Calculated properties

We ran PBE on a two-dimensional crystal of MoSeTe (remark: doubtful) and found that its electron affinity χ is 3.49 eV. We ran PET-OMat-S (machine-learned potential) on Mg3Zn3S5Se in P3m1 and found that its lowest zone-center optical phonon frequency (negative if imaginary) is 32.70 cm-1. When Li2AgAl in F-43m (on the lattice of Li2AgIn) is calculated with PET-OMAD-S (machine-learned potential), the bulk elastic modulus is 31 GPa. We ran SCAN on MnPd in C2/m (at 6 GPa) and found that its calculated bandgap energy is 0.00 eV. In experiments on MnPd (P4/mmm) at ambient pressure, the band gap is 0 eV (metallic, no gap). We ran PBE on RbH8GaN4 in P4/n (remark: doubtful: it includes the strain energy of another functional's geometry) and found that its formation energy per atom is -0.49 eV atom⁻¹. When TiVSi4 in F222 (-1.2% biaxial strain in the (100) plane) is calculated with PET-OMat-S (machine-learned potential), the volume is 13.2 Å3/atom. When GeHfO3 in Amm2 is calculated with HSEsol, the calculated minimum direct band gap is 4.195 eV. When SnGeO4 in P-421m is calculated with PBEsol, the elastic constant C33 is 466.1 GPa, the elastic constant C44 is 105.1 GPa, the VRH Poisson's ratio is 0.281, the polycrystalline longitudinal sound velocity is 7.253 km s⁻¹, the shear sound speed (polycrystalline) is 4.001 km s⁻¹ and the ΘD (elastic) is 601.2 K. We ran PBEsol on WNi2Al in Fm-3m (at 16 GPa) (remark: without LO-TO splitting) and found that its ω_max(Γ) is 347 cm-1. When MgZn3O4 in Pmm2 (under uniaxial strain of +1.6% in the [100] direction) is calculated with PBE+U, the harmonic mean of the directional hole effective masses is 0.749 m₀, the strain energy Es is 1.116 meV atom⁻¹ and the longitudinal stress in uniaxial tension (+) or compression (−) is 2.065 GPa. We ran PBEsol on Ga2AlBN4 in Pm (-3% biaxial strain parallel to (001)) and found that its electron effective mass is 0.36 m₀. When Ba2OBr2 in Ibam is calculated with PBE, the calculated minimum direct band gap is 3.250 eV.